DFT results

bare Cu(111) slab, reaction Hf(NMe2)4 → C8H23HfN4* + H* (by C-H scission; Hf(NMe2)4 = tetrakis(dimethylamido)hafnium) at a full inhibitor layer of trichloro(propyl)silane (bound by Si(nPr)Cl3 → SiC3H7Cl2* + Cl*; 2.0 per nm²), less one molecule per cell,, lateral cell area: 1.48 nm²
functional: r²SCAN+rVV10
remark: the inhibitors move aside, over an unknown barrier
Bader charge of the reacting Cu atom at the transition state: 0.08 e
Bader charge of the reacting C atom at the transition state: 0.56 e
Bader charge of the reacting H atom at the transition state: -0.22 e